r2SCAN + Landauer transport gives Mo substituting for Al at the Σ5 (310)[001] symmetric tilt grain boundary in CsCl-type NiAl (1.29 solute atoms per nm²) (remark: this method missed its lab check on pure metals' clean boundaries; may not be converged) an increase in resistance-area product over the clean boundary of 0.253 fΩ m², an areal resistance of 0.827 fΩ m², a mean reflection coefficient for electrons of 45.3 % and an area-normalized Landauer conductance of 0.5472 ×10¹⁵ S/m². r2SCAN + Landauer transport gives C at the (10-12)[1-210] symmetric tilt grain boundary in hcp Ru (interstitial segregant, 5.84 atoms/nm² of boundary) (remark: this method missed its lab check on pure metals' clean boundaries; may not be converged) an increase in resistance-area product over the clean boundary of 0.063 fΩ m², an areal resistance of 0.607 fΩ m², a mean reflection coefficient for electrons of 51.4 % and an area-normalized Landauer conductance of 0.8466 ×10¹⁵ S/m². r2SCAN + Landauer transport gives the asymmetric Σ75 grain boundary (3 -4 0)/(2 -11 10) (52.2°) of Cu (fcc) with H at the interface (lowest-energy configuration found, 2.09 solute atoms/nm²) (remark: this method missed its lab check on pure metals' clean boundaries; the solute changed the boundary's structure; may depend on the cell's size; may not be converged) an increase in resistance-area product over the clean boundary of 0.026 fΩ m², an areal resistance of 0.222 fΩ m², a mean reflection coefficient for electrons of 20.6 % and an area-normalized Landauer conductance of 0.9272 ×10¹⁵ S/m². PBEsol + Landauer transport predicts that Al at the Σ11 (113)[1-10] symmetric tilt grain boundary in fcc Rh (Rh-site substitution, solute areal density 2.78 nm⁻²) (remark: the same calculation in r2SCAN missed its lab check on pure metals' clean boundaries; may not be converged) has an increase in resistance-area product over the clean boundary of 0.137 fΩ m², an areal resistance of 0.338 fΩ m², a mean reflection coefficient for electrons of 44.2 % and an area-normalized Landauer conductance of 1.307 ×10¹⁵ S/m². PBEsol + Landauer transport gives O_i at the Σ17 (1 -5 5)/(-7 -1 1) asymmetric GB of bcc Mo, 61.9° misorientation (site no. 1 of 60 in order of increasing energy from a machine-learning potential, 0.71 solutes per nm²) (remark: the same calculation in r2SCAN missed its lab check on pure metals' clean boundaries; the solute changed the boundary's structure) an increase in resistance-area product over the clean boundary of 0.1 fΩ m², an areal resistance of 0.999 fΩ m², an average probability that an electron coming from the (1 -5 5) grain is reflected of 54.3 %, an average probability that an electron coming from the (-7 -1 1) grain is reflected of 56.5 % and an area-normalized Landauer conductance of 0.5547 ×10¹⁵ S/m². r2SCAN + Landauer transport gives interstitial C solute at the Σ5 symmetric tilt grain boundary with boundary plane (210) and tilt axis [001] in L1_2-structured Al3Sc (solute concentration per unit boundary area: 2.68 nm⁻²) (remark: this method missed its lab check on pure metals' clean boundaries) an increase in resistance-area product over the clean boundary of 0.9 fΩ m², an areal resistance of 2.44 fΩ m², a mean reflection coefficient for electrons of 58.4 % and an area-normalized Landauer conductance of 0.2396 ×10¹⁵ S/m². LAK + Landauer transport gives Al substituting for Ti at the (011) twin boundary in C54 TiSi2 (0.88 solute atoms per nm², with a the shortest axis and c the longest) (remark: the same calculation in r2SCAN missed its lab check on pure metals' clean boundaries; may not be converged) an increase in resistance-area product over the clean boundary of 0.235 fΩ m², an areal resistance of 1.05 fΩ m², a mean reflection coefficient for electrons of 39.2 % and an area-normalized Landauer conductance of 0.3739 ×10¹⁵ S/m². LAK + Landauer transport predicts that S_Al substitution at the Σ3 (111)[1-10] STGB in CsCl-type RuAl (solute concentration per unit boundary area: 3.24 nm⁻²) (remark: the same calculation in r2SCAN missed its lab check on pure metals' clean boundaries; the functionals differ widely on the added resistance; may not be converged) has an increase in resistance-area product over the clean boundary of 0.21 fΩ m², an areal resistance of 1.73 fΩ m², a mean reflection coefficient for electrons of 70.7 % and an area-normalized Landauer conductance of 0.4074 ×10¹⁵ S/m². PBEsol + Landauer transport predicts that sulfur substituted for silicon at the (111) twin boundary in MnP-structured NiSi (solute concentration per unit boundary area: 2.63 nm⁻²) (remark: the same calculation in r2SCAN missed its lab check on pure metals' clean boundaries; may not be converged) has an increase in resistance-area product over the clean boundary of 0.24 fΩ m², an areal resistance of 1.71 fΩ m², a mean reflection coefficient for electrons of 51.5 % and an area-normalized Landauer conductance of 0.3014 ×10¹⁵ S/m². PBEsol with spin–orbit coupling + Landauer transport gives the P impurity in a Σ7 [-111](321) symmetric tilt boundary of BCC W (interstitial segregant, 1.06 atoms/nm² of boundary) (remark: the same calculation in r2SCAN missed its lab check on pure metals' clean boundaries; may not be converged) an increase in resistance-area product over the clean boundary of 0.12 fΩ m², an areal resistance of 1.40 fΩ m², a mean reflection coefficient for electrons of 52.1 % and an area-normalized Landauer conductance of 0.3722 ×10¹⁵ S/m². PBEsol with spin–orbit coupling + Landauer transport gives O at the Σ11 (113)[1-10] symmetric tilt grain boundary in fcc Ir (Ir-site substitution, solute areal density 2.72 nm⁻²) (remark: the same calculation in r2SCAN missed its lab check on pure metals' clean boundaries; may not be converged) an increase in resistance-area product over the clean boundary of 0.163 fΩ m², an areal resistance of 0.495 fΩ m², a mean reflection coefficient for electrons of 48.9 % and an area-normalized Landauer conductance of 0.9883 ×10¹⁵ S/m².